Task: estimate the r2SCAN meta-GGA result for an O atom (bonded to 4 In; 2.72 Å from the defect) at interstitial H (charge -1; as H on metal; nearest metals In at 1.9 Å, In at 2.0 Å, In at 2.2 Å, In at 3.0 Å and Zn at 3.3 Å) in amorphous In-Zn oxide (In:Zn = 2:1) (remark: not checked against measurements; a learned potential made the glass; usually not the lowest form at this charge; includes a lasting rearrangement of the glass; without the cell's charged background, about 0.2 eV higher per unit of positive charge; with the core hole its sign may differ).
Answer: O 1s binding energy shift in the initial-state approximation, relative to the O mean in the pristine film -0.37 eV and O 1s BE shift (initial state only, same atom, defective minus pristine) 0.12 eV

Task: estimate the r2SCAN meta-GGA result for an O atom (bonded to 2 Ga and 1 Zn; 2.58 Å from the defect) at an O vacancy holding two H (charge +2; as one H on metal and a hydroxyl; the missing O was bonded to 2 Ga and 1 Zn; nearest metals Ga at 1.8 Å, Ga at 2.1 Å, Zn at 2.5 Å, Ga at 2.9 Å and Ga at 3.1 Å) in amorphous Ga-Zn oxide (Ga:Zn = 5:1) (remark: not checked against measurements; a learned potential made the glass; without the cell's charged background, about 0.2 eV higher per unit of positive charge; with the core hole its sign may differ).
Answer: O 1s binding energy shift in the initial-state approximation, relative to the O mean in the pristine film 0.20 eV and O 1s BE shift (initial state only, same atom, defective minus pristine) 0.20 eV

Task: estimate the r2SCAN meta-GGA result for an O atom (neighbours Ga at 1.85 Å (which has 4 O), Ga at 1.89 Å (4 O), Ga at 1.89 Å (4 O)) in amorphous oxide of In and Ga in the atomic ratio 1:5 (pristine, quenched model 4) (remark: not checked against measurements; a learned potential made the glass).
Answer: O 1s binding energy shift in the initial-state approximation, relative to the O mean in the pristine film 0.28 eV

Task: estimate the r2SCAN meta-GGA result for an O atom (bonded to 3 In and 1 Ga; 3.09 Å from the defect) at an O vacancy (charge 0; the missing O was bonded to 4 In; nearest metals In at 1.6 Å, In at 2.2 Å, In at 2.2 Å, In at 2.6 Å and In at 3.6 Å) in amorphous oxide of In and Ga in the atomic ratio 2:1 (remark: not checked against measurements; a learned potential made the glass; with the core hole its sign may differ).
Answer: O 1s binding energy shift in the initial-state approximation, relative to the O mean in the pristine film 0.02 eV and O 1s BE shift (initial state only, same atom, defective minus pristine) 0.05 eV

Task: estimate the r2SCAN meta-GGA result for an O atom (bonded to 2 In and 1 Ga; 2.79 Å from the defect) at an O vacancy with one H 2.6 Å away (charge -1; as H on metal; the missing O was bonded to 3 In; the metals nearest to the vacant site are In at 1.5 Å, In at 2.0 Å, In at 2.3 Å, Ga at 3.1 Å and Zn at 3.2 Å) in amorphous In-Ga-Zn oxide (In:Ga:Zn = 2:3:1) (remark: not checked against measurements; a learned potential made the glass; metals trap two of the electrons, and in HSE06 such forms are almost never as stable as charge +1; without the cell's charged background, about 0.2 eV higher per unit of positive charge; with the core hole its sign may differ).
Answer: O 1s binding energy shift in the initial-state approximation, relative to the O mean in the pristine film -0.42 eV and O 1s BE shift (initial state only, same atom, defective minus pristine) -0.07 eV